DFT results

## Si vacancy with added 4 H near the interface of SiO2 on the polar faces of 4H-SiC, at a depth of 0.7 Å in 4H-SiC, measured from interface 1 between its Si face (0001) and SiO2
hybrid DFT (HSE06) results
remark: one site in one model; the defect moves or rebonds away from this site; includes a wider rearrangement of the stack; not checked against measurements
binding energy (positive if bound) relative to 4 free H atoms (charge 0 before and after): 15.51 eV
binding energy (positive if bound) relative to 4 free H atoms (Fermi level at the VBM of 4H-SiC): 12.11 eV
binding energy (positive if bound) relative to 4 free H atoms (Fermi level at mid-gap of 4H-SiC): 14.85 eV